r2SCAN predicts that CaLa12Co6 (space group Im-3) has a saturation magnetization of 0.012 T and a Fermi-level spin polarization of -1 %.

r2SCAN+U+rVV10 gives Ti3SBr4Cl3 (space group P3) a saturation magnetization of 0.13 T.